Calculations on Mg2MnI4Br2 (space group C2/m) with r2SCAN+rVV10 yield a bulk modulus B_0 of 18 GPa.
With SCAN, we obtain for a neutral Si vacancy (next to 9 Si, 4 Ti and 1 W) in Ti3WSi8 (space group C222) (24-atom cell, from the pure elements) (remark: doubtful: it includes the strain energy of another functional's geometry) an E_f of 1.93 eV.
With SevenNet-0 (machine-learned potential), we obtain for Se3Sn2Sr (10-10) (space group No. 164) (7.4 Å thick film) a γ_surf of 0.33 J m-2.
With DFT-HSE06, we obtain for Ru substituting for Fe in FeIr7 (space group I4/mmm) (1 in 4) (remark: doubtful) a net magnetic moment of the simulation cell (spin only) of 4.869 μB.
Calculations on Au2Mg4Ni (10-10) (space group No. 166) (5.2 Å thick film) with rMS-RPBEl (remark: doubtful: it includes the strain energy of another functional's geometry) yield a γ_surf of 1.10 J m-2.
Calculations on the point defect Bi_Sn in HfPd9Sn2 (space group No. 123) (on 1 of 4 sublattice sites) with DFT-r2SCAN yield an energy of substitution of 1.19 eV.
Calculations on the neutral point defect P_i in Ca2GeP2 (space group No. 36) (supercell size: 30 atoms, reference: pure elements) with DFT-HSE06 (remark: doubtful: it includes the strain energy of another functional's geometry) yield an E_f of 1.41 eV.
Calculations on Pt7Sc (space group No. 225) with DFT-HSE06 yield a density of states within about 0.4 eV of the Fermi energy of 0.738 states/eV per atom.
With r2SCAN+D3(BJ), we obtain for a neutral C interstitial in Ge3Si7C2 (space group P3m1) (36-atom cell) (remark: doubtful: the cells may differ in a second way, such as a distortion that only some of them made, so their differences needn't come from the stated change) a density of states within about 0.4 eV of the Fermi energy of 0.124 states/eV per atom.
With DFT-r2SCAN, we obtain for In5Pt (1 1 0) (space group No. 140) (3.5 Å thick film) a vacuum work function of 4.01 eV.
With HISS+SOC, we obtain for Al5MoRhW (space group No. 123) a density of states within about 0.4 eV of the Fermi energy of 0.465 states/eV per atom.
Calculations on a neutral Nb vacancy (14-fold site) in Ta2Nb2W7Mo (space group P3m1) (36-atom cell) with DFT-r2SCAN yield an average outward displacement of the defect's nearest neighbors of -0.040 angstrom and a greatest distance moved by any host atom of 0.088 angstrom.